{"compound": "Ti2AlN", "space_group": "P63/mmc", "method": "DFT-PBEsol", "thermal pressure coefficient at room temperature (PBEsol) [MPa/K]": 3.55}
{"compound": "LaAl2Si2", "space_group": "P-3m1", "method": "DFT-PBEsol", "thermal pressure coefficient at room temperature (PBEsol) [MPa/K]": 2.29, "abs(mean α_L) (PBEsol, 300 K) [ppm/°C]": 9.9}
{"compound": "ThCuPO", "space_group": "P4/nmm", "method": "DFT-PBEsol", "thermal pressure coefficient at room temperature (PBEsol) [MPa/K]": 4.34, "magnitude of the PBEsol isochoric thermal pressure coefficient γ_V at room temperature [MPa/K]": 4.34}
{"compound": "Nb4SnB2S", "space_group": "P-6m2, hexagonal", "method": "DFT-PBEsol", "thermal pressure coefficient at room temperature (PBEsol) [MPa/K]": 3.42}
{"compound": "LiHo2Al", "space_group": "Fm-3m, cubic", "method": "DFT-PBEsol", "thermal pressure coefficient at room temperature (PBEsol) [MPa/K]": 1.75, "magnitude of the PBEsol isochoric thermal pressure coefficient γ_V at room temperature [MPa/K]": 1.75}
{"compound": "ScNbN2", "space_group": "P63/mmc, hexagonal", "method": "DFT-PBEsol", "thermal pressure coefficient at room temperature (PBEsol) [MPa/K]": 4.49}
{"compound": "Ti2WAl", "space_group": "Fm-3m, cubic", "method": "DFT-PBEsol", "thermal pressure coefficient at room temperature (PBEsol) [MPa/K]": 3.47}